Computed values

With HSE, we obtain for Sn2CdPbSb4 (I-4, #82) (+1.6% equibiaxial strain in (001), other strain components zero) a N(E) within ~0.2 eV of EF of 0.170 states/eV per atom, an E_strain of 4.836 meV per atom and a half-trace of the in-plane stress tensor (compression negative) of 1.234 GPa. With optB88-vdW, we obtain for CrB-type YGe (Cmcm) (-1.2% uniaxial strain along [100]) a N(E) within ~0.2 eV of EF of 0.547 states/eV per atom, an average vF of 4.313 10⁵ m/s, an E_strain of 0.998 meV per atom and a uniaxial tensile stress (negative in compression) of -1.209 GPa. With r²SCAN+SOC, we obtain for Co3Ge (I4/mmm, #139) a N(E) within ~0.2 eV of EF of 1.405 states/eV per atom, a largest atomic spin magnetic moment of 1.624 Bohr magnetons and a magnitude of the largest atomic orbital magnetic moment of 0.073 Bohr magnetons. Calculations on Zn4BaGeSi2 (P4/mmm, #123) with optB88-vdW yield a N(E) within ~0.2 eV of EF of 0.236 states/eV per atom.